Compound, Case, Functional, Remark, Result
a free-standing (001) film of 6 cation layers cut from tetragonal (P42/nmc) Hf0.5Zr0.5O2, "indexed on a 3.6 × 3.6 × 5.2 Å cell, Hf and Zr in alternate planes, 1×2 cell, bare", PBEsol on r2SCAN+rVV10 geometries, not checked against measurements; it may have no barrier to the lower form; only metastable, surface energy (mean of both faces) 1.4 J/m2; energy relative to the bulk monoclinic (P21/c) phase 478.5 meV per cation; magnitude of the difference between its faces' vacuum levels 0.00 eV
"freestanding HfO2 membrane with (110) faces and 8 cation layers, derived from the monoclinic P21/c polymorph", "at -1.5% biaxial strain, bare", r2SCAN+rVV10, not checked against measurements, "surface energy (mean of both faces, relative to the equally strained crystal) 2.0 J/m2; energy relative to the bulk monoclinic (P21/c) phase without strain 585.4 meV per cation; energy of the equally strained crystal that it was cut from relative to the bulk monoclinic (P21/c) phase without strain 17.5 meV per cation; magnitude of the difference between its faces' vacuum levels 0.00 eV"
a free-standing (201) film of 7 cation layers cut from antipolar orthorhombic (Pbca) ZrO2, "indexed on a 10.1 × 5.3 × 5.1 Å cell, bare", one-shot HSE06 on r2SCAN+rVV10 orbitals and geometries, not checked against measurements, surface energy (mean of both faces) 1.4 J/m2; energy relative to the bulk monoclinic (P21/c) phase 535.4 meV per cation; energy of the crystal that it was cut from relative to the bulk monoclinic (P21/c) phase 54.5 meV per cation